Computed values

Q: What does Stillinger-Weber (force field) give for Zn4SSeTe2 (Pm) (at 0.5 GPa)?
A: The volume per atom is 25 Å3/atom.